Simulation summary

Compound; Symmetry; Functional; Formation energy from the elements [eV per atom]
YTi₂Nb; P4/mmm, tetragonal; DFT (r2SCAN); 0.1
NaGaThCl₆; P4₂nm, tetragonal; r2SCAN+rVV10; -2.0
KGeVSe₃; P2₁/m, monoclinic; r2SCAN+rVV10; -0.9
RbCr₃F₉; P6/mmm, hexagonal; r2SCAN+U; -3.0